1. clean Si(001)-(2×1), reaction SiHCl3(g) → SiCl3* + H* (dissociative adsorption) at neighbouring atoms of two dimers in one row (bare Ge and bare Ge), surface supercell of 2.36 nm²: RPBE//r²SCAN+rVV10 (remark: not checked against measurements) reactant adsorption energy (negative if bound) 0.34 eV